Simulation summary

Compound	Space group	System	Theory	Remark	Result	experimental value
SnPt₂S₄Se₂	P3m1	under biaxial strain of +1.5% in the (0001) plane	r2SCAN+D3(BJ)	-	average volume per atom 21.0 Å³ per atom	-
Co₂AsO₆	P3̄1m	-	PET-OMat-S (machine-learned potential)	-	Voigt–Reuss–Hill shear modulus 112.7 GPa; VRH Young's modulus 286.1 GPa; single-crystal elastic constant C11 359.7 GPa; single-crystal elastic constant C12 133.0 GPa; single-crystal elastic constant C13 141.5 GPa; single-crystal elastic constant C33 310.5 GPa	-
PtAg	R3̄m	external pressure of 7.5 GPa	DFT (r2SCAN)	-	calculated energy band gap 0.00 eV	-
Au₂CdSiSe₃Te	Cm	-	MACE-MPA-0 (machine-learned potential)	-	average volume per atom 27.7 Å³ per atom	-
RuCu5Al	R3m	-	EV93	-	near-Fermi-level density of states (DOS, window half-width ≈ 0.2 eV) 0.610 states/eV per atom	-
Ti₂Cu₃Al	Cmmm	-	DFT-PBEsol	-	ΔEf -0.16 eV per atom	-
Mg2ZnHgSe4	Cm	-2% uniaxial strain along [100]	BEEF-vdW	-	E_strain 2.031 meV atom⁻¹; axial stress under uniaxial loading (tensile positive) -1.158 GPa	-
NbNiAs	P6̄2m	-	DFT-PBEsol	-	bulk modulus 206 GPa	-
AgAlSiTe₄	I4̄	+2.4% [001] uniaxial strain	DFT-PBEsol	-	conduction-band effective mass 0.40 mₑ	-
KNbO₃	Pm3̄m	+3% uniaxial deformation along [001], cell otherwise fixed	DFT (r2SCAN)	doubtful: two programs disagree under PBEsol	Im(ñ) at 193 nm 0.575	-
Co2Ni3Pt5Cu6	P1	P1 order with 62% unlike pairs	SevenNet-0 (machine-learned potential)	-	average volume per atom 12.8 Å³ per atom	-
C₂H₆N₁₀O₂	P1̄	-	optB86b-vdW	doubtful	reciprocal of the direction-averaged inverse hole effective mass 5.927 mₑ	-
Sn₃V₃C₄Ge₂	Pmm2	-	DFT (r2SCAN)	-	average volume per atom 17.0 Å³ per atom	-
Co₆TiSi₄	P6̄m2	external pressure of 2 GPa	DFT (LDA)	-	near-Fermi-level density of states (DOS, window half-width ≈ 0.4 eV) 0.749 states/eV per atom	-
MgCd7SeTe7	Pmm2	-	hybrid DFT (HSE06)	-	ΔEf -0.67 eV per atom	-
CO₂ phase III	-	-	HSE06+D3	-	calculated minimum direct band gap 8.758 eV; reciprocal of the direction-averaged inverse hole effective mass 3.024 mₑ	-
La₂SiO₅	C2/c	+3% equibiaxial strain in (001), other strain components zero	DFT-PBEsol	-	low-frequency dielectric constant 14.3	-
Hf₃ZrC₂	Pm	-1% [010] uniaxial strain	WC	-	near-Fermi-level density of states (DOS, window half-width ≈ 0.2 eV) 0.522 states/eV per atom	-
PdTe5	C2/m	+2% biaxial strain in the (001) plane, other dimensions held	PBEsol+SOC	-	near-Fermi-level density of states (DOS, window half-width ≈ 0.2 eV) 0.184 states/eV per atom	-
Hf5C4O	R-3m	-	DFT (r2SCAN)	-	ΔEf -1.46 eV per atom	-
NbCo₃Si₂	P4/mmm	-	DFT-PBEsol	-	mass density 7.936 g/cm^3; average nearest-neighbor distance 2.384 Å; unit-cell parameter a 2.732 Å; c 9.133 Å; avg. NN distance at the Si site (8 neighbors) 2.344 Å	-
La₄Rh₂Cu₃Au	Cm	-	DFT-PBEsol	-	near-Fermi-level density of states (DOS, window half-width ≈ 0.2 eV) 0.630 states/eV per atom	-
VS₂H	R3m	+2% [11̄00] uniaxial strain	HSE06+D3	doubtful	conduction-band effective mass 0.92 mₑ	-
Cu3AsSe3	R3c	-	SevenNet-l3i5 (machine-learned potential)	-	ΔEf -0.07 eV per atom	Cu3AsSe3 (phase not stated): formation enthalpy -151.5 kJ/mol (298 K, EMF)